Computed values

* Al2PAs (P-4m2), -2.4% uniaxial strain along [001]: HSE06 calculated energy band gap 1.90 eV
* monoclinic Pb2Ge3C (Cm, monoclinic), in the unit cell of Sn2Ge3C: HSE06 calculated energy band gap 0.00 eV
* kesterite-type copper zinc tin selenide, under 4.5 GPa: GW (G0W0@r²SCAN) calculated energy band gap 0.44 eV [experiment: Cu2ZnSnSe4 (kesterite, I-4) at ambient pressure: band gap = 1.0 eV (approximate value)]
* Z phase (CrTaN), -0.5% isotropic strain within the (100) plane: r²SCAN+SOC calculated energy band gap 0.00 eV
* trigonal Ga2Au2ScBa (P-3m1, trigonal): HSE06 calculated energy band gap 0.00 eV
* monoclinic GaZnAuSe3 (Cm, monoclinic): PBEsol calculated energy band gap 0.00 eV
* orthorhombic perovskite bismuth indate (Pna21, orthorhombic), +1.2% isotropic strain within the (001) plane: DD-r²SCANH calculated energy band gap 4.74 eV
* trigonal Te4As3PI4 (P3m1, trigonal), +0.8% strain applied along the [1-100] axis: HSE06+D3(BJ) calculated energy band gap 1.34 eV
* solid hydrogen peroxide (HO), under 8 GPa: vdW-DF-cx calculated energy band gap 4.31 eV
* pyrite platinum diphosphide: HISS+SOC calculated energy band gap 2.25 eV
* cubic Ga4P3As (P-43m, cubic), in the unit cell of Ga4P3Sb: r2SCAN calculated energy band gap 1.40 eV [experiment: GaP0.75As0.25 (alloy, F-43m): band gap = 2.12 eV (300 K, indirect, single-crystal epitaxial film, optical measurement)]
* NbW (Cmmm), at 7.5 GPa: HSE06 calculated energy band gap 0.00 eV